Calculated properties

formula; case; theory; remark; result
indium gallium oxide (amorphous, 1 In per 2 Ga); Ga atom (bonded to 4 O at 1.81 to 1.87 Å), quenched structure 8, no defects; r2SCAN with semicore states; "such values missed their lab check; a learned potential made the glass"; C_Q(⁷¹Ga) 21.9 MHz
amorphous In-Ga-Zn oxide (In:Ga:Zn = 1:4:1); "Ga atom (bonded to 4 O; 3.57 Å from the defect) at an O vacancy (charge +2; the missing O was bonded to 1 In, 2 Ga and 1 Zn; nearest metals Ga at 1.9 Å, Zn at 2.2 Å, In at 2.3 Å, Ga at 2.4 Å and Ga at 3.5 Å)"; HSE06 on r2SCAN geometries; "such values missed their lab check; a learned potential made the glass; includes a lasting rearrangement of the glass"; C_Q(⁷¹Ga) 14.8 MHz
gallium zinc oxide (amorphous, 5 Ga per 1 Zn); "Ga atom (with a share of the trapped electrons; neighbours O at 1.84, 1.91 and 2.00 Å; nearest metal Ga at 2.52 Å; 1.21 Å from the defect) at an O vacancy (charge 0; the missing O was bonded to 2 Ga and 1 Zn; nearest metals Ga at 1.2 Å, Ga at 1.6 Å, Zn at 2.5 Å, Ga at 3.1 Å and Ga at 3.3 Å)"; HSE06 on r2SCAN geometries; "such values missed their lab check; a learned potential made the glass; the sign means little, as η is near 1"; "C_Q(⁷¹Ga) 26.3 MHz; quadrupole asymmetry parameter η 0.90"
indium gallium oxide (amorphous, 2 In per 1 Ga); "Ga atom (bonded to 4 O; 3.67 Å from the defect) at an O vacancy (charge 0; the missing O was bonded to 4 In; nearest metals In at 1.8 Å, In at 2.1 Å, In at 2.3 Å, In at 2.7 Å and Ga at 3.7 Å)"; HSE06 on r2SCAN geometries; "such values missed their lab check; a learned potential made the glass"; C_Q(⁷¹Ga) 21.4 MHz
amorphous indium gallium zinc oxide with an atomic ratio of In:Ga:Zn = 1:3:2; "Ga atom (bonded to 4 O; 2.78 Å from the defect) at an O vacancy (charge +2; the missing O was bonded to 2 In and 1 Ga; nearest metals In at 2.2 Å, Ga at 2.8 Å, In at 3.0 Å, Zn at 3.2 Å and Ga at 3.3 Å)"; HSE06 on r2SCAN geometries; "such values missed their lab check; a learned potential made the glass"; C_Q(⁷¹Ga) 27.0 MHz
indium gallium oxide (amorphous, 1 In per 5 Ga); "Ga atom (bonded to 4 O; 3.22 Å from the defect) at an O vacancy (charge +2; the missing O was bonded to 1 In and 2 Ga; nearest metals Ga at 1.7 Å, Ga at 2.3 Å, In at 2.5 Å, Ga at 3.0 Å and Ga at 3.2 Å)"; LAK on r2SCAN geometries; "such values missed their lab check; a learned potential made the glass"; C_Q(⁷¹Ga) -19.6 MHz
indium gallium oxide (amorphous, 1 In per 1 Ga); Ga atom (bonded to 5 O at 1.88 to 1.97 Å), quenched structure 7, no defects; r2SCAN with semicore states; "such values missed their lab check; a learned potential made the glass"; C_Q(⁷¹Ga) 14.0 MHz
amorphous Ga-Zn oxide (Ga:Zn = 1:1); Ga atom (bonded to 4 O at 1.83 to 1.89 Å) (the highest in coupling of 3 such), defect-free, quenched sample 7; r2SCAN with semicore states; "such values missed their lab check; a learned potential made the glass"; C_Q(⁷¹Ga) 34.0 MHz
amorphous InGaZnO4 (cooled at 3 K/ps); "Ga atom (bonded to 5 O; 3.91 Å from the defect) at an O vacancy with one H 2.2 Å away (charge -1; as H on metal; the missing O was bonded to 1 In, 1 Ga and 2 Zn; the metals nearest to the vacant site are Ga at 1.7 Å, Zn at 1.8 Å, Zn at 2.3 Å, In at 2.4 Å and Zn at 2.9 Å)"; HSE06 on r2SCAN geometries; "such values missed their lab check; a learned potential made the glass; metals trap two of the electrons, and in HSE06 such forms are almost never as stable as charge +1"; C_Q(⁷¹Ga) -13.4 MHz
amorphous Ga-Zn oxide (Ga:Zn = 2:1); "Ga atom (bonded to 4 O; 3.17 Å from the defect) at an O vacancy with one H 3.5 Å away (charge -1; as H on metal; the missing O was bonded to 2 Ga and 1 Zn; the metals nearest to the vacant site are Ga at 1.3 Å, Ga at 1.8 Å, Zn at 2.1 Å, Ga at 3.2 Å and Ga at 3.5 Å)"; HSE06 on r2SCAN geometries; "such values missed their lab check; a learned potential made the glass; metals trap two of the electrons"; C_Q(⁷¹Ga) 31.8 MHz
amorphous indium gallium zinc oxide with an atomic ratio of In:Ga:Zn = 2:1:2; "Ga atom (bonded to 4 O; 3.62 Å from the defect) at an O vacancy holding one H (charge -1; as H on metal; the missing O was bonded to 1 In, 1 Ga and 1 Zn; nearest metals Ga at 1.8 Å, Zn at 1.9 Å, Zn at 2.5 Å, In at 2.7 Å and Ga at 3.6 Å)"; DFT-r2SCAN; "such values missed their lab check; a learned potential made the glass; it may ionize in a larger cell; metals trap two of the electrons, and in HSE06 such forms are almost never as stable as charge +1"; "C_Q(⁷¹Ga) 17.2 MHz; quadrupole asymmetry parameter η 0.50"
amorphous Ga2O3; "Ga atom (bonded to 5 O; 3.42 Å from the defect) at interstitial H (charge -1; as a hydroxyl; nearest metals Ga at 2.5 Å, Ga at 2.5 Å, Ga at 2.7 Å, Ga at 2.9 Å and Ga at 3.1 Å)"; LAK on r2SCAN geometries; "such values missed their lab check; a learned potential made the glass; metals trap two of the electrons"; C_Q(⁷¹Ga) -14.9 MHz